Simulation summary

Within AM05, In3CuCl4 (space group I-42m) (remark: doubtful: it includes the strain energy of another functional's geometry) is found to have a heat of formation of -0.55 eV per atom.
Within PBEsol, Rb2Na4Ag2SO3 (space group Pm, monoclinic) is found to have a heat of formation of -0.94 eV per atom.
Within LDA, Hg4Zn4Se5S3 (space group P1) is found to have a heat of formation of -0.49 eV per atom.
Within r2SCAN+D4, Ga2SSe2 (space group I41md, tetragonal) (remark: doubtful: it includes the strain energy of another functional's geometry) is found to have a heat of formation of -0.71 eV per atom.
Hf3ZrC2N2 (space group Cmmm, orthorhombic) was studied in LAK (remark: doubtful: it includes the strain energy of another functional's geometry), where its heat of formation equals -1.52 eV per atom.
Within LDA, CsRbLi2Se2 (space group P4mm, tetragonal) is found to have a heat of formation of -1.37 eV per atom.
Within r2SCAN, BaLa2Cu (space group P4mm, tetragonal) is found to have a heat of formation of 0.03 eV per atom.
Within PBEsol, Zr2N (space group I41/amd, tetragonal) is found to have a heat of formation of -1.38 eV per atom.
Within PBEsol, Hf3Co6Al2In (space group Immm, orthorhombic) is found to have a heat of formation of -0.49 eV per atom.
Within RPA@r2SCAN, AuPbAs (space group R3m, rhombohedral) is found to have a heat of formation of 0.26 eV per atom.
Within RPA@r2SCAN, C15 TiCo2 (space group Fd-3m) is found to have a heat of formation of -0.22 eV per atom.
MgPd2In (space group Fm-3m) was studied in r2SCAN, where its heat of formation equals -0.70 eV per atom.
K2PbHfTe4 (space group P2/m, monoclinic) was studied in SevenNet-0 (machine-learned potential), where its heat of formation equals -0.88 eV per atom.
Within r2SCAN, Au3SbSe4 (space group I-42m, tetragonal) is found to have a heat of formation of 0.03 eV per atom.
Within PET-OMAD-S (machine-learned potential), Rh3In4 (space group Cmmm, orthorhombic) is found to have a heat of formation of -0.41 eV per atom.
CaYPdAg (space group F-43m, cubic) was studied in MACE-MPA-0 (machine-learned potential), where its heat of formation equals -0.54 eV per atom.